Calculated properties

optB88-vdW//rev-vdW-DF2 run on reaction Ir(MeCp)(chd)* → Ir(chd)* + (MeCp)* on Ir(111) precovered with 3.7 NH per nm², 1.61 nm² cell, chd: 1,3-cyclohexadiene (remark: the same calculation in rev-vdW-DF2 missed its lab check on clean surfaces' barriers; the search may have missed a lower arrangement of the layer; the clean surface's value is doubtful; DFT didn't follow the whole path; it binds differently on the clean surface) finished: change in transition-state energy from the clean surface, with both energies relative to the gas = 0.80 eV
rev-vdW-DF2 run on surface step H₂* + Cl* → HCl* + H* on an Rh(111) slab carrying 7.0 preadsorbed Cl atoms per nm², A = 1.01 nm² (remark: this method missed its lab check on clean surfaces' barriers; it binds differently on the clean surface; the clean surface's value is doubtful) finished: change in transition-state energy from the clean surface, with both energies relative to the gas = 0.81 eV
optB88-vdW//rev-vdW-DF2 run on reaction Ru(acac)2(CO)2* → Ru(acac)2(CO)* + CO* on Ru(0001) precovered with 1.9 acac per nm², 1.59 nm² cell, acac: acetylacetonate (remark: the same calculation in rev-vdW-DF2 missed its lab check on clean surfaces' barriers; the saddle has no imaginary mode on a rigid slab; it binds differently on the clean surface) finished: change in transition-state energy from the clean surface, with both energies relative to the gas = 0.89 eV
r²SCAN+rVV10//rev-vdW-DF2 run on surface reaction CHCC(a) → CH(a) + C2(a) on Si-terminated CoSi₂(111) with O preadsorbed at 8.1 atoms nm⁻², A = 1.12 nm² (remark: the same calculation in rev-vdW-DF2 missed its lab check on clean surfaces' barriers; the layer has a lower arrangement that the search missed; the barrier may be too high, as the path starts above the reactants' lowest state; the surface itself rearranges; counts from the reactant's rearranged layer; the top may be too high, as its layer is in a higher form than the reactant's; the search may have missed a lower arrangement of the layer; may include a further rebuilding of the surface) finished: change in transition-state energy from the clean surface, with both energies relative to the gas = -0.87 eV
optB88-vdW//rev-vdW-DF2 run on splitting of Al(C₂H₅)₃* into Al(C₂H₅)₂* and C₂H₅* on the aluminum-terminated (001) face of theta-CuAl₂ already bearing 2.2 acetylacetonate groups per square nanometer, 1.83 nm² cell, acac: acetylacetonate (remark: the same calculation in rev-vdW-DF2 missed its lab check on clean surfaces' barriers; the layer has a lower arrangement that the search missed; the surface itself rearranges; the layer rearranges into a higher form than its reference, and a lower one may exist; only an estimate, as no saddle converged; it binds differently on the clean surface; the clean surface's cell may differ in width) finished: change in transition-state energy from the clean surface, with both energies relative to the gas = 0.44 eV
rev-vdW-DF2 run on reaction HCl* → Cl* + H* on Co/Si-terminated CoSi(100) precovered with 8.5 Cl per nm², A = 1.17 nm² (remark: this method missed its lab check on clean surfaces' barriers; the surface itself rearranges; it binds differently on the clean surface) finished: change in transition-state energy from the clean surface, with both energies relative to the gas = 0.96 eV
optB88-vdW//rev-vdW-DF2 run on reaction Al(C2H5)3* → Al(C2H5)2* + C2H5* on Al/Ni-terminated NiAl(110) precovered with 6.4 Cl per nm², A = 0.94 nm² (remark: the same calculation in rev-vdW-DF2 missed its lab check on clean surfaces' barriers; the layer rearranges into a higher form than its reference, and a lower one may exist; the search may have missed a lower arrangement of the layer; it binds differently on the clean surface) finished: change in transition-state energy from the clean surface, with both energies relative to the gas = 0.24 eV
optB88-vdW//rev-vdW-DF2 run on reaction Mo(CH2CHCH2)Cp(CO)2* → MoCp(CO)2* + CH2CHCH2* on Mo(110) precovered with 1.1 (Cp) per nm², A = 1.75 nm² (remark: the same calculation in rev-vdW-DF2 missed its lab check on clean surfaces' barriers; the saddle has no imaginary mode on a rigid slab; the clean surface's value is doubtful) finished: change in transition-state energy from the clean surface, with both energies relative to the gas = -0.04 eV
r²SCAN+rVV10//rev-vdW-DF2 run on decomposition of SiHCl₃* to SiCl₃* + H* over silicon-terminated tetragonal MoSi₂(112) with preadsorbed oxygen (12.1 atoms/nm²), A = 1.24 nm² (remark: the same calculation in rev-vdW-DF2 missed its lab check on clean surfaces' barriers; the layer has a lower arrangement that the search missed; the surface itself rearranges; may include a further rebuilding of the surface; only an estimate, as no saddle converged; it binds differently on the clean surface) finished: change in transition-state energy from the clean surface, with both energies relative to the gas = 0.19 eV
optB88-vdW//rev-vdW-DF2 run on reaction Sc(cyclo[CCHCHCHCH])* → Sc* + cyclo[CCHCHCHCH]* on Al/Sc-terminated Al3Sc(111) precovered with 10.3 N per nm², A = 1.16 nm² (remark: the same calculation in rev-vdW-DF2 missed its lab check on clean surfaces' barriers; the barrier may be far too high, as the path may not begin at the reactant's lowest pose; the saddle has no imaginary mode on a rigid slab; the surface itself rearranges; the layer rearranges into a higher form than its reference, and a lower one may exist; may include a further rebuilding of the surface) finished: change in transition-state energy from the clean surface, with both energies relative to the gas = -2.25 eV
rev-vdW-DF2 run on the reaction HBr* → Br* + H* on Si-terminated C54-TiSi2(111) precovered with 18.4 Si per nm², 1.36 nm² cell (remark: this method missed its lab check on clean surfaces' barriers; the surface itself rearranges; the layer rearranges into a lower form than its reference; the layer is metastable; a lower path, on which other bonds change too, may exist; the clean surface's value is doubtful) finished: change in transition-state energy from the clean surface, with both energies relative to the gas = -0.25 eV
r²SCAN+rVV10//rev-vdW-DF2 run on reaction Ni(CH2CHCH2)(Cp)* → Ni(CH2CHCH2)* + (Cp)* on Ni/Si-terminated NiSi(111) precovered with 2.6 Si per nm², A = 1.16 nm² (remark: the same calculation in rev-vdW-DF2 missed its lab check on clean surfaces' barriers; the clean surface was searched harder than the layer; DFT didn't follow the whole path; the clean surface's value is doubtful; it binds differently on the clean surface) finished: change in transition-state energy from the clean surface, with both energies relative to the gas = 0.85 eV